bilayer of α-In2Se3-type Ga2Se3 (fourfold side up) on α-In2Se3-type Ga2Se3 (fourfold side down) in AbBcA AbCcA stacking, registry given bottom first, anions in caps by HSE06-D3(BJ) on r²SCAN+rVV10 geometries (remark: not checked against measurements; sensitive to the layer spacing, which this method didn't relax) -> energy relative to AbBcA BcAaB stacking 133.64 meV per unit cell
a bilayer of α-In2Se3-type In2S3 (fourfold side up) on α-In2Se3-type In2S3 (fourfold side down) in AbBcA AbCcA stacking, sites lettered from the bottom, anions in capitals by r²SCAN+rVV10 (remark: not checked against measurements) -> energy relative to AbBcA BcAaB stacking 91.97 meV per unit cell, vertical separation between the closest atomic planes of neighboring layers 3.778 Å
bilayer of α-In2Se3 (fourfold side up) on α-In2Se3 (fourfold side down) midway between AbBcA BcAaB and AbBcA CaBbC stacking, registry given bottom first, anions in caps by rev-vdW-DF2 (remark: not checked against measurements; sensitive to the choice of valence shells) -> energy relative to AbBcA BcAaB stacking 33.62 meV per unit cell, vertical separation between the closest atomic planes of neighboring layers 3.070 Å
bilayer of α-In2Se3-type Ga2S3 (fourfold side up) on α-In2Se3-type Ga2S3 (fourfold side down) with its upper layer shifted 5/6 of the cell's long diagonal from AbBcA AbCcA stacking, sites lettered from the bottom, anions in capitals, AbBcA BcAaB is at 1/3 by r²SCAN+rVV10 (remark: not checked against measurements) -> energy relative to AbBcA BcAaB stacking 43.74 meV per unit cell, vertical separation between the closest atomic planes of neighboring layers 3.454 Å